First-principles data

bare W2N(001) crystallizing in the tetragonal β-Mo2N type, ordered monolayer of the amine C4H11N (R-NH2 → RNH2*, R = butyl), molecular coverage 3.64 nm⁻², 2 per periodic cell by r²SCAN+rVV10 on rev-vdW-DF2 geometries (remark: not checked against measurements) → substrate work function before coating 3.92 eV
(111) face of bare aluminum, ordered monolayer of the alkyne C8H6 (R-C≡CH → RCC* + ½ H2, R = phenyl), molecular coverage 4.84 nm⁻², 2 per periodic cell by rev-vdW-DF2 (remark: not checked against measurements) → substrate work function before coating 4.24 eV
(111) face of bare iridium, ordered monolayer of the carboxylic acid C3H6O2 (R-COOH → RCOO* + ½ H2, R = ethyl), molecular coverage 3.93 nm⁻², 1 per periodic cell by r²SCAN+rVV10 on rev-vdW-DF2 geometries (remark: not checked against measurements) → substrate work function before coating 5.64 eV
(110) face of bare copper, ordered monolayer of the phosphonic acid C10H6F17O3P (R-PO(OH)2 → RPO3H* + ½ H2, R = 1H,1H,2H,2H-perfluorodecyl), molecular coverage 3.19 nm⁻², 2 per periodic cell by rev-vdW-DF2 (remark: not checked against measurements) → substrate work function before coating 4.73 eV
(110) face of bare molybdenum, ordered monolayer of the alcohol C4H10O (R-OH → RO* + ½ H2, R = butyl), molecular coverage 3.58 nm⁻², 1 per periodic cell by optB88-vdW on rev-vdW-DF2 geometries (remark: not checked against measurements; noisy by about 0.05 eV) → substrate work function before coating 4.86 eV
(110) face of bare tantalum, ordered monolayer of the thiol C6H5F9S (R-SH → RS* + ½ H2, R = 1H,1H,2H,2H-perfluorohexyl), molecular coverage 3.26 nm⁻², 1 per periodic cell by optB88-vdW on rev-vdW-DF2 geometries (remark: not checked against measurements; noisy by about 0.05 eV) → substrate work function before coating 4.97 eV
bare RuAl(110) surface, ordered monolayer of the phosphonic acid C4H11O3P (R-PO(OH)2 → RPO3H* + ½ H2, R = butyl), molecular coverage 3.19 nm⁻², 2 per periodic cell by optB88-vdW on rev-vdW-DF2 geometries (remark: not checked against measurements; r2SCAN+rVV10's magnetism here may be an artefact; noisy by about 0.05 eV) → substrate work function before coating 4.92 eV
clean θ-TaN(0001) slab terminated in Ta, ordered monolayer of the phosphonic acid C6H7O3P (R-PO(OH)2 → RPO3H* + ½ H2, R = phenyl), molecular coverage 4.48 nm⁻², 2 per periodic cell by optB88-vdW on rev-vdW-DF2 geometries (remark: not checked against measurements; noisy by about 0.05 eV) → substrate work function before coating 5.26 eV